Computed values

zinc-blende cadmium(II) telluride, interstitial H atom, charge -1, atom: Cd with 1 H at 1.95 Å, 4 Te at 2.84 to 3.33 Å and 1 Cd at 3.35 Å, 2.0 Å from the defect | HSE06 ΔSCF on r2SCAN geometries (remark: such values missed their lab check, which had only other elements) | ΔEB(Cd 3d) relative to the perfect crystal: -0.63 eV
zinc-blende indium monophosphide, Cd–O defect pair (Cd_{In}–O_{P}), charge 0, atom: Cd with 3 P at 2.54 Å and 1 O at 2.69 Å, part of the defect | r2SCAN ΔSCF (remark: such values missed their lab check, which had only other elements; HSE06 may give another structure; one k-point can split like atoms by about 0.3 eV) | Cd 3d core-level binding energy shift relative to substitutional Cd on the In site in charge state -1: 0.74 eV | Cd 3d BE shift due to initial-state effects, relative to the Cd-on-In defect at q = -1: 0.56 eV | core-hole screening contribution to the Cd 3d binding-energy shift with respect to substitutional Cd_In with charge -1: 0.18 eV